Computed values

| crystal | symmetry | case | functional | remark | result |
|---|---|---|---|---|---|
| Bi3Mo2SbO12 | P1 | - | perturbation theory (r²SCAN) | - | electronic permittivity, as AMSET was given it 5.7 |
| BaNa2GeO4 | #121 | - | r²SCAN | - | lattice thermal conductivity along a at 300 K by the Boltzmann equation in r2SCAN 2.70 W/(m K); lattice thermal conductivity along b at 300 K by the Boltzmann equation in r2SCAN 2.70 W/(m K); lattice thermal conductivity along c at 300 K by the Boltzmann equation in r2SCAN 1.96 W/(m K); free path beyond which half of the heat is carried at 300 K by the Boltzmann equation in r2SCAN 7.5 nm; mean lattice thermal conductivity with one isotope of each element at 300 K by the Boltzmann equation in r2SCAN 2.46 W/(m K); share of the heat-carrying phonons' scattering that is by four-phonon collisions at 300 K by the Boltzmann equation in r2SCAN 13.1 % |
| CuGeAsS | #31 | temperature: 300 | r²SCAN | - | lattice thermal conductivity in its best direction at 300 K by the Boltzmann equation in r2SCAN 11.69 W/(m K); mean lattice thermal conductivity with one isotope of each element at 300 K by the Boltzmann equation in r2SCAN 10.25 W/(m K); share of the heat-carrying phonons' scattering that is by four-phonon collisions at 300 K by the Boltzmann equation in r2SCAN 11.4 %; free path beyond which half of the heat is carried at 300 K by the Boltzmann equation in r2SCAN 152.6 nm; lattice thermal conductivity along a at 300 K by the Boltzmann equation in r2SCAN 11.69 W/(m K); lattice thermal conductivity along b at 300 K by the Boltzmann equation in r2SCAN 9.31 W/(m K) |
| TaAgSr2O6 | #11 | - | r²SCAN | - | magnetic moment 0.00 μB/atom |
| Gd4Te7 | #50 | - | r²SCAN | - | shear modulus 31 GPa; Young's modulus 78 GPa |
| Pb2Pd3P | #213 | - | r²SCAN | - | formation energy -0.25 eV/atom |
| Ni3Ta2Si Laves phase | - | (10-12) slab | r²SCAN | - | work function 4.08 eV |
| V5C2 | C2/m | (152) surface | r²SCAN | - | work function 4.05 eV |
| Ti2V2O7 | P-1 | - | r²SCAN+U | - | magnetic moment 0.00 μB/atom |
| C8N2F4 | #19 | - | HSE06 | - | calculated band gap 4.21 eV |
| rutile GeO2 | - | - | r²SCAN, averaged at 300 K, over all directions | - | mean hole mass 1.39 mₑ |
| orthorhombic MgGeN2 | Pna21 | - | r²SCAN | - | largest coupling of a longitudinal thickness vibration 6.1 %; largest longitudinal piezoelectric strain coefficient 6.1 pC/N; largest longitudinal piezoelectric stress coefficient 1.25 C/m²; largest transverse coefficient e31,f of a clamped film 1.09 C/m²; largest longitudinal piezoelectric voltage coefficient 64.5 mV m/N; largest harvesting figure e31,f²/ε 13.4 GPa |
| FePt5Ga2 | Cmmm | (110) surface | r²SCAN | - | work function 4.79 eV |
| α-GaGeTe | - | - | HSE06 | - | calculated band gap 0.90 eV |
| tetragonal BaO2 | I4/mmm | temperature: 300 | Boltzmann equation in the hybrid HSE06 | - | mean width of the phonons, as a share of their frequency, at 300 K by the Boltzmann equation in HSE06 28.19 % |
| Al3Ca3N5 | #2 | - | TASK | - | calculated excess of the least direct gap over the band gap in TASK 0.01 eV |
| Ga2ZnGeN4 | #121 | - | derived from AMSET without the carriers' screening of phonons (r²SCAN's bands fitted to HSE06's, with spin-orbit coupling), and from the phonons' Boltzmann equation (r²SCAN) | - | peak figure of merit with electrons at 900 K for the lattice scaled from 300 K 0.0167 |
| AlFeEr | #38 | - | r²SCAN | - | formation energy -0.31 eV/atom |
| Ni6GaAs | P4/mmm | wavelength: 1240, thickness: 10 | r²SCAN, from the optical spectrum | - | plasma energy of the free electrons 2.19 eV |
| Pd2Ta3 | #139 | - | r²SCAN+rVV10 | - | shear modulus 68 GPa; Young's modulus 184 GPa |
| calcite-type AlBO3 | - | - | r²SCAN0 | - | formation energy -3.03 eV/atom |
| SnLa2As | #63 | - | r²SCAN+rVV10 | - | magnetic moment 0.00 μB/atom |
| CdSb-type ZnAs | - | - | r²SCAN | - | density 6.00 g/cm³; energy above competing phases 23 meV/atom; cohesive energy 2.37 eV/atom |
| MnNi7 | Fm-3m | transition: Curie | r²SCAN linear response | - | mean-field Curie temperature by linear response 1140 K; Curie-Weiss temperature by linear response 1140 K; magnon bandwidth by linear response 83 meV |
| Hf9W4Co | P63/mmc | - | r²SCAN | - | resistivity times mean free path 27.4 10⁻¹⁶ Ω m²; resistivity times mean free path, along the best axis 16.9 10⁻¹⁶ Ω m²; resistivity times mean free path, along the worst axis 39.8 10⁻¹⁶ Ω m²; spin polarisation of the current, negative for the minority spin 0.00 % |
| AlCa2Si3 | #44 | - | r²SCAN | - | calculated band gap 0.00 eV |
| Pt6NiMg5 | #71 | (101) slab | r²SCAN | - | work function 3.95 eV |
| Zr4CuS8 | #216 | - | r²SCAN | - | least plasma energy over polarisations 2.38 eV; ratio of the second-greatest to the greatest of the three principal plasma energies 1; share of sunlight that a flat surface absorbs 70 %; transmittance of daylight through a film 200 nm thick 0.00 %; plasmonic quality −ε1/ε2 at 555 nm 0.00; reflectance at 555 nm 37 % |
| HfCs2S3 | #63 | - | r²SCAN+rVV10 | - | magnetic moment 0.00 μB/atom |
| Sn2Co3Ti2 | #115 | - | r²SCAN | the magnetic order is undecided | largest atomic moment 1.41 μB; magnetisation 0.22 T; size of the spin polarisation at Fermi level 2 %; lead of parallel spins over the best other order 0.0 meV per magnetic atom |
| Zn3Rh2Ba | #63 | - | isotropic Eliashberg theory in r²SCAN | - | superconducting temperature by isotropic Eliashberg theory in r2SCAN, with any correction for spin-orbit coupling 0.2 K |
| WLaN3 | #161 | - | r²SCAN+rVV10 | - | density 9.43 g/cm³; energy above competing phases -121 meV/atom; cohesive energy 6.69 eV/atom |